Calculated properties

| Compound | System | Functional | Remark | Bader effective charge of molybdenum in the ground state [e] | Bader charge of Mo with the core hole (hole charge included) [e] | Peak-to-peak variation of the initial-state molybdenum 3d5/2 shift among like atoms [eV] |
|---|---|---|---|---|---|---|
| bare Mo(110) | surface Mo atom (bonded to H and 10 Mo, and to Si of the adsorbate; level with the adsorbate-free surface's top heavy atom; one of 4 alike) beside intact adsorbed Si2H6, coverage 0.89 per nm² | r²SCAN on r²SCAN+rVV10 geometries | partly dissociated, with a bond stretched by over 18%; at best metastable, as a reacted form is lower | 0.14 | -0.33 | 0.14 |